Computed values

* interstitial N2 molecule in a-InGaO with In:Ga = 3:1, charge state 0, molecular N2, neither N atom bonded to a metal: r2SCAN meta-GGA (remark: a learned potential made the glass) length of the N-N bond 1.097 Å, highest defect-mode frequency in the harmonic, fixed-host approximation 2344 cm^-1, average Bader effective charge of the N in question -0.06 e
* one gallium atom on an unsupported, defect-free monolayer of 1H-MoSe2: rev-vdW-DF2 on r2SCAN+rVV10 geometries (remark: the same calculation in r2SCAN+rVV10 missed its lab check) Eb at the lowest-energy site, relative to the free atom (positive = bound) 1.12 eV, ETS (through-sheet penetration, free atom = 0) 2.28 eV
* pyrite-type PtP2 [Pa-3]: rev-vdW-DF2 (remark: not checked against measurements) harmonic Gibbs free energy of formation at 200 °C from solid Pt and black phosphorus -0.673 eV per atom, harmonic Gibbs free energy of formation at 300 °C from solid Pt and black phosphorus -0.665 eV per atom, harmonic Gibbs free energy of formation at 400 °C from solid Pt and black phosphorus -0.656 eV per atom
* hydroxylated α-cristobalite SiO2(101) (4.9 single silanols/nm²), bis(ethylcyclopentadienyl)ruthenium adsorbed on a full inhibitor layer of (dimethylamino)trimethylsilane (bound by SiMe3(NMe2) + H* → SiC3H9* + C2H7N; 2.5 per nm²), supercell area of 1.63 nm²: ωB97M-V//r2SCAN+rVV10 (remark: not checked against measurements) molecular E_ads, negative for exothermic adsorption -0.72 eV
* amorphous InGaZnO4 with 6.9 OH per nm², C atom (bonded to H and 2 C, and to In of the surface) of intact adsorbed MgCp2, coverage 0.86 per nm²: PBEsol ΔSCF on r2SCAN+rVV10 geometries (remark: its lab check passed, but had no case like this; one small patch, and a learned potential made the glass; the surface is metastable, as it has a lower form; partly dissociated, with a bond stretched by over 18%; a bond of the surface opens) C 1s binding energy (referenced to the vacuum level of the adsorbate-free surface, calibrated to one measured line) 289.09 eV
* the reaction CH2CCCH* → CH2CC* + CH* on Rh(211): rev-vdW-DF2 (remark: this method missed its lab check) activation barrier relative to the adsorbed reactant 1.15 eV
* SiBrCl3* → SiCl3* + Br* on Si-terminated TiSi(210) (b < c < a): rev-vdW-DF2 TS Si···Br distance (bond cleavage) 2.31 Å, absolute value of the transition-state imaginary frequency, frozen slab 74 cm^-1, net Bader charge on the adsorbate in the activated complex -0.18 e, ZPE(TS) − ZPE(reactant state) -0.02 eV
* gas-phase reaction SiMe3(CH2SiMe3) → SiMe3 + CH2SiMe3: a collision-limit estimate on PBE0-D3(BJ) (remark: not checked against measurements) log10 of an upper bound on the high-pressure rate constant in s⁻¹ at 200 °C -20.2, log10 of an upper bound on the high-pressure rate constant in s⁻¹ at 300 °C -13.0, log10 of an upper bound on the high-pressure rate constant in s⁻¹ at 400 °C -8.0